[HSE06] ferroelectric LiTaO3 [R3c]: calculated least direct gap = 5.46 eV; vs experiment: smallest direct gap 4.9 eV (298 K)
[HSE06] LiCu2AsS4 [I-4]: calculated least direct gap = 1.91 eV, calculated band gap with spin-orbit coupling = 1.70 eV, density = 3.71 g/cm³, energy above competing phases = 17 meV/atom
[r²SCAN+D4] PtGe2Se6 [C2/m]: calculated least direct gap = 0.85 eV
[HSE06] Mg4Cd3Se2S5 [I-4m2]: calculated least direct gap = 2.36 eV, calculated band gap with spin-orbit coupling = 2.25 eV